CoPt₄Ni₄ (I4/mmm) / GGA-PBEsol / D(E) averaged from about 0.4 eV below to about 0.4 eV above E_F 1.404 states/eV per atom / spin polarisation in the vicinity of the Fermi level -49.17 % / max. atomic spin moment m_s 1.827 Bohr magnetons
SrPb₂O₂Br₂ (P1̄) / B1WC / calculated energy gap 3.39 eV
zincblende beryllium selenide, iron replacing beryllium, 1 in 27 / PBEsol+DMFT / largest paramagnetic-state d-shell local moment at long times 3.808 Bohr magnetons / largest instantaneous d-shell moment m_inst 3.839 Bohr magnetons
MgPbSSe (P6̄m2) / GGA-PBEsol / hole effective mass m_h* harmonically averaged over directions 0.301 m_e / Hill shear modulus 26.10 GPa / aggregate Young's modulus Y (VRH) 68.54 GPa / C11 85.97 GPa / C12 44.55 GPa